First-principles data

compound; symmetry; system; method; result
Hf2Ni; I4/mcm, no. 140; -; DFT (LDA); density of states within about 0.2 eV of the Fermi energy 0.972 states/eV per atom
TaGe2; I4/mmm; +3% uniaxial strain along [100]; DFT-PBEsol; "density of states within about 0.2 eV of the Fermi energy 0.268 states/eV per atom; Fermi velocity averaged over the Fermi surface 7.976 10⁵ m/s; elastic strain energy 8.646 meV per atom; σ_uniaxial (tensile > 0) 5.478 GPa"
WSnS2Se2; P3m1, no. 156; -; rev-vdW-DF2; density of states within about 0.2 eV of the Fermi energy 0.244 states/eV per atom
SbNbS4; Cm, no. 8; -; DFT (LDA); density of states within about 0.2 eV of the Fermi energy 0.241 states/eV per atom